Calculated properties

amorphous SiO2 with 4.1 OH per nm², reaction Ru(chd)(CO)3 → Ru(chd)(CO)2* + CO (Ru(chd)(CO)3 = tricarbonyl(1,3-cyclohexadiene)ruthenium) at a full inhibitor layer of bis(dimethylamino)dimethylsilane (bound by SiMe2(NMe2)2 + H* → SiC4H12N* + C2H7N; 2.1 per nm²), less one molecule per cell,, 1.45 nm² cell by optB88-vdW//r2SCAN+rVV10 (remark: not checked against measurements; one patch of a glass that a learned potential made; the reference layer relaxed to a lower form; the slab has a lower form) => transition-state energy (relative to the separated reactants) 0.58 eV, activation barrier (from the adsorbed state) 1.52 eV, shift of the transition-state energy by the inhibitor (inhibited less uninhibited surface, each at its best site) 0.00 eV, reaction energy (from the separated reactants to the adsorbed products) 0.35 eV, reaction energy (from the separated reactants to the separated products) 0.67 eV